DFT results

* Au7Bi2 [R-3m]: DFT (r2SCAN) states at the Fermi level 0.18 per eV per atom
* SSe₅Sr₆ [C2/m]: r2SCAN+rVV10 shifted to the HSE06 gap onset of direct absorption at 1 per μm 3.68 eV, computed onset above band gap 0.58 eV, onset of direct absorption at 10 per μm 3.84 eV, direct absorption at 589 nm 0.00 per μm, efficiency of an ideal solar cell 0.5 μm thick by direct absorption 0.5 %